DFT results

Calculations on the (100) surface of rutile TiO2 [P42/mnm] (4.6 Å film) with PBEsol yield an electron affinity χ of 4.7 eV. When TiO2 (rutile, P42/mnm) is measured, the electron affinity is 3.9 eV (approximate). Calculations on wurtzite gallium(III) arsenide(101̄0) surface (d_slab = 6.9 Å) with LDA yield an electron affinity χ of 4.1 eV. When GaAs (F-43m) is measured, the electron affinity is 4.07 eV (p-type). With LDA, we obtain for RbLiO(112̄0) surface [P6₃/mmc] (d_slab = 5.1 Å) an electron affinity χ of 1.8 eV. Calculations on a freestanding sheet of zinc diiodide [P4₂/nmc] (thickness 1 layer) with rVV10 yield an electron affinity χ of 3.5 eV. Calculations on a freestanding sheet of Sb₂STe₂ [R3m] (thickness 1 layer) with PBEsol+D3(BJ) (remark: doubtful) yield an electron affinity χ of 3.8 eV. With r2SCAN+rVV10, we obtain for HCdOCl(112̄0) surface [P6₃mc] (d_slab = 5.5 Å) an electron affinity χ of 4.2 eV. With PBEsol, we obtain for the P_C defect in a sheet of carbon (substituted fraction x = 1/32) an electron affinity χ of 4.3 eV. With PBE0@PBE, we obtain for a sheet of BiSbSe2Te [R3m] (1 layer) an electron affinity χ of 4.2 eV. Calculations on a freestanding sheet of HfSeS [Cm] (thickness 1 layer) with PW91 yield an electron affinity χ of 5.1 eV. With revPBE, we obtain for Li₂TaNbO₆(112̄0) surface [R3̄] (d_slab = 7.8 Å) an electron affinity χ of 4.0 eV. With PBE+D3(BJ), we obtain for lithium arsenide(112̄0) surface [P6/mmm] (d_slab = 4.5 Å) an electron affinity χ of 2.0 eV. Calculations on α-lanthanum sesquisulfide(010) surface (d_slab = 6.1 Å) with LDA yield an electron affinity χ of 3.5 eV. With r²SCAN, we obtain for ordered Sc₀.₅Al₀.₅N(110) surface [P4/mmm] (d_slab = 4.3 Å) an electron affinity χ of 2.1 eV. Calculations on the (110) surface of chalcopyrite MgSnAs2 [I-42d] (6.5 Å film) with PBE yield an electron affinity χ of 4.6 eV. With PBE+D3(BJ), we obtain for Ga₂AlN₃(010) surface [Imm2] (d_slab = 14.2 Å) an electron affinity χ of 3.7 eV. With HSE06@PBE, we obtain for beta-germanium(IV) nitride(0001) surface [P6₃/m] (d_slab = 7.8 Å) an electron affinity χ of 5.0 eV.